First-principles data

compound	space group	case	functional	remark	result
W	Im-3m	free-standing 2.92 nm thick (110) film, 13 atomic layers	PBEsol on rescaled r2SCAN geometries	-	N(EF) 0.546 states/(eV atom)
clean Ru(0001)	-	(cyclopentadienyl)trimethoxohafnium adsorbed on a full inhibitor layer of bis(dimethylamino)dimethylsilane (bound by SiMe2(NMe2)2 → SiC6H17N2* + ½ H2; 1.9 per nm²), less one molecule per cell,, 1.57 nm² cell, gas at 10 Pa	transition-state theory on rev-vdW-DF2//r2SCAN+rVV10	not checked against measurements; with estimated vibrations	log10(θ) at adsorption-desorption equilibrium for the intact molecule, 250 °C, reactions ignored -5.2